DFT results

At the HSE06 + SOC level, n-type conduction in Ba3SrGe2 (Ibam) shows a Seebeck coefficient at 900 K and a carrier concentration of 1e+18 cm⁻³ of -63 μV K⁻¹, a Seebeck coefficient at 900 K and a carrier concentration of 1e+19 cm⁻³ of -159 μV K⁻¹, a Seebeck coefficient at 900 K and a carrier concentration of 1e+20 cm⁻³ of -155 μV K⁻¹ and a Seebeck coefficient at 900 K and a carrier concentration of 1e+21 cm⁻³ of -100 μV K⁻¹.
At the HSE06 + SOC level, n-type conduction in Ba2MgBiSb (Cmc21) shows a Seebeck coefficient at 900 K and a carrier concentration of 1e+18 cm⁻³ of -482 μV K⁻¹, a Seebeck coefficient at 900 K and a carrier concentration of 1e+19 cm⁻³ of -354 μV K⁻¹, a Seebeck coefficient at 900 K and a carrier concentration of 1e+20 cm⁻³ of -174 μV K⁻¹ and a Seebeck coefficient at 900 K and a carrier concentration of 1e+21 cm⁻³ of -69 μV K⁻¹.
At the HSE06 + SOC level, n-type conduction in Cs2LiScI6 (P-3m1) shows a Seebeck coefficient at 900 K and a carrier concentration of 1e+18 cm⁻³ of -759 μV K⁻¹, a Seebeck coefficient at 900 K and a carrier concentration of 1e+19 cm⁻³ of -561 μV K⁻¹, a Seebeck coefficient at 900 K and a carrier concentration of 1e+20 cm⁻³ of -364 μV K⁻¹ and a Seebeck coefficient at 900 K and a carrier concentration of 1e+21 cm⁻³ of -174 μV K⁻¹.
At the HSE06 + SOC level, hole transport in CsNa2Cl3·2H2O (C2/c) shows a Seebeck coefficient at 900 K and a carrier concentration of 1e+18 cm⁻³ of 779 μV K⁻¹, a Seebeck coefficient at 900 K and a carrier concentration of 1e+19 cm⁻³ of 580 μV K⁻¹, a Seebeck coefficient at 900 K and a carrier concentration of 1e+20 cm⁻³ of 382 μV K⁻¹ and a Seebeck coefficient at 900 K and a carrier concentration of 1e+21 cm⁻³ of 178 μV K⁻¹.
According to r2SCAN + SOC, hole transport in cubic dirubidium sulfide has a Seebeck coefficient at 900 K and a carrier concentration of 1e+18 cm⁻³ of 895 μV K⁻¹, a Seebeck coefficient at 900 K and a carrier concentration of 1e+19 cm⁻³ of 696 μV K⁻¹, a Seebeck coefficient at 900 K and a carrier concentration of 1e+20 cm⁻³ of 498 μV K⁻¹ and a Seebeck coefficient at 900 K and a carrier concentration of 1e+21 cm⁻³ of 299 μV K⁻¹.
At the HSE06 + SOC level, hole transport in SrSb2O4 (C2/m) shows a Seebeck coefficient at 900 K and a carrier concentration of 1e+18 cm⁻³ of 728 μV K⁻¹, a Seebeck coefficient at 900 K and a carrier concentration of 1e+19 cm⁻³ of 530 μV K⁻¹, a Seebeck coefficient at 900 K and a carrier concentration of 1e+20 cm⁻³ of 334 μV K⁻¹ and a Seebeck coefficient at 900 K and a carrier concentration of 1e+21 cm⁻³ of 158 μV K⁻¹.
According to HSE06 + SOC, hole transport in LaZr2F11 (Ibam) (remark: The holes are so heavy that they may hop rather than move in bands, which the calculation assumes) has a Seebeck coefficient at 900 K and a carrier concentration of 1e+18 cm⁻³ of 859 μV K⁻¹, a Seebeck coefficient at 900 K and a carrier concentration of 1e+19 cm⁻³ of 660 μV K⁻¹, a Seebeck coefficient at 900 K and a carrier concentration of 1e+20 cm⁻³ of 462 μV K⁻¹ and a Seebeck coefficient at 900 K and a carrier concentration of 1e+21 cm⁻³ of 266 μV K⁻¹.
At the HSE06 + SOC level, n-type conduction in Ba2As6O11 (P1) shows a Seebeck coefficient at 900 K and a carrier concentration of 1e+18 cm⁻³ of -754 μV K⁻¹, a Seebeck coefficient at 900 K and a carrier concentration of 1e+19 cm⁻³ of -556 μV K⁻¹, a Seebeck coefficient at 900 K and a carrier concentration of 1e+20 cm⁻³ of -357 μV K⁻¹ and a Seebeck coefficient at 900 K and a carrier concentration of 1e+21 cm⁻³ of -155 μV K⁻¹.
According to HSE06 + SOC, hole transport in behierite (tantalum orthoborate) has a Seebeck coefficient at 900 K and a carrier concentration of 1e+18 cm⁻³ of 770 μV K⁻¹, a Seebeck coefficient at 900 K and a carrier concentration of 1e+19 cm⁻³ of 572 μV K⁻¹, a Seebeck coefficient at 900 K and a carrier concentration of 1e+20 cm⁻³ of 375 μV K⁻¹ and a Seebeck coefficient at 900 K and a carrier concentration of 1e+21 cm⁻³ of 192 μV K⁻¹.
According to r2SCAN + SOC, hole transport in Cu2ZrTe3 (C2/m) (remark: The undoped crystal's own electrons and holes change the coefficient by 10 μV/K or more up to 10¹⁹ per cm³ at 300 K, up to 10²⁰ at 600 K and up to 10²⁰ at 900 K, and the second set's often at heavier doping and lower temperature too. Those values, of which some even have their sign reversed, hang on the overlap, and on giving electrons and holes the same relaxation time. r2SCAN can close a real gap. HSE06 gives these bands a gap of 0.19 eV) has a Seebeck coefficient at 900 K and a carrier concentration of 1e+18 cm⁻³ of -10 μV K⁻¹, a Seebeck coefficient at 900 K and a carrier concentration of 1e+19 cm⁻³ of -5 μV K⁻¹, a Seebeck coefficient at 900 K and a carrier concentration of 1e+20 cm⁻³ of 38 μV K⁻¹ and a Seebeck coefficient at 900 K and a carrier concentration of 1e+21 cm⁻³ of 71 μV K⁻¹.
At the r2SCAN + SOC level, hole transport in SrSnS2 (P21/c) shows a Seebeck coefficient at 900 K and a carrier concentration of 1e+18 cm⁻³ of 585 μV K⁻¹, a Seebeck coefficient at 900 K and a carrier concentration of 1e+19 cm⁻³ of 389 μV K⁻¹, a Seebeck coefficient at 900 K and a carrier concentration of 1e+20 cm⁻³ of 210 μV K⁻¹ and a Seebeck coefficient at 900 K and a carrier concentration of 1e+21 cm⁻³ of 93 μV K⁻¹.
At the r2SCAN + SOC level, n-type conduction in NaCd4P3 (R-3m) (remark: The undoped crystal's own electrons and holes change the coefficient by 10 μV/K or more up to 10¹⁸ per cm³ at 600 K and up to 10¹⁸ at 900 K, and the second set's often at heavier doping and lower temperature too. Those values hang on the gap, and on giving electrons and holes the same relaxation time. r2SCAN usually makes a gap too narrow. HSE06 gives these bands a gap of 0.65 eV) shows a Seebeck coefficient at 900 K and a carrier concentration of 1e+18 cm⁻³ of -210 μV K⁻¹, a Seebeck coefficient at 900 K and a carrier concentration of 1e+19 cm⁻³ of -216 μV K⁻¹ and a Seebeck coefficient at 900 K and a carrier concentration of 1e+20 cm⁻³ of -148 μV K⁻¹.
According to HSE06 + SOC, n-type conduction in Rb2C2O4 (dirubidium oxalate) (Pbam) has a Seebeck coefficient at 900 K and a carrier concentration of 1e+18 cm⁻³ of -692 μV K⁻¹, a Seebeck coefficient at 900 K and a carrier concentration of 1e+19 cm⁻³ of -494 μV K⁻¹, a Seebeck coefficient at 900 K and a carrier concentration of 1e+20 cm⁻³ of -299 μV K⁻¹ and a Seebeck coefficient at 900 K and a carrier concentration of 1e+21 cm⁻³ of -126 μV K⁻¹.
According to r2SCAN + SOC, n-type conduction in BaSrTe2 (R-3m) has a Seebeck coefficient at 900 K and a carrier concentration of 1e+18 cm⁻³ of -630 μV K⁻¹, a Seebeck coefficient at 900 K and a carrier concentration of 1e+19 cm⁻³ of -433 μV K⁻¹, a Seebeck coefficient at 900 K and a carrier concentration of 1e+20 cm⁻³ of -240 μV K⁻¹ and a Seebeck coefficient at 900 K and a carrier concentration of 1e+21 cm⁻³ of -86 μV K⁻¹.
According to r2SCAN + SOC, n-type conduction in Cu2GaAlS4 (I-42m) has a Seebeck coefficient at 900 K and a carrier concentration of 1e+18 cm⁻³ of -493 μV K⁻¹, a Seebeck coefficient at 900 K and a carrier concentration of 1e+19 cm⁻³ of -302 μV K⁻¹ and a Seebeck coefficient at 900 K and a carrier concentration of 1e+20 cm⁻³ of -160 μV K⁻¹.
At the r2SCAN + SOC level, n-type conduction in ScInSe3 (Cmc21) (remark: The undoped crystal's own electrons and holes change the coefficient by 10 μV/K or more up to 10¹⁸ per cm³ at 900 K, and the second set's often at heavier doping and lower temperature too. Those values hang on the gap, and on giving electrons and holes the same relaxation time. r2SCAN usually makes a gap too narrow. HSE06 gives these bands a gap of 1.29 eV) shows a Seebeck coefficient at 900 K and a carrier concentration of 1e+18 cm⁻³ of -432 μV K⁻¹, a Seebeck coefficient at 900 K and a carrier concentration of 1e+19 cm⁻³ of -448 μV K⁻¹, a Seebeck coefficient at 900 K and a carrier concentration of 1e+20 cm⁻³ of -255 μV K⁻¹ and a Seebeck coefficient at 900 K and a carrier concentration of 1e+21 cm⁻³ of -78 μV K⁻¹.